Calculated properties

| compound | symmetry | theory | computed energy gap [eV] |
|---|---|---|---|
| orthorhombic Cs$_{2}$InNpBr$_{6}$ | Pmmn | r2SCAN+U | 2.5 |